DFT results

ωB97X-D3(BJ) run on the gas-phase ligand exchange MgCp2 + AlCl3 → MgCpCl + AlCpCl2 finished: Mg-Cl distance (new bond, first product) = 2.19 Å, Mg-Cl Mayer BO (bond formed, product 1) = 0.96, net atomic charge of Mg in the first product by Hirshfeld partitioning = 0.56 e, Al–C internuclear separation for the new bond in the second-listed product = 2.19 Å, Al-C Mayer BO (bond formed, product 2) = 2.18, Hirshfeld charge at the Al center of the second product = 0.46 e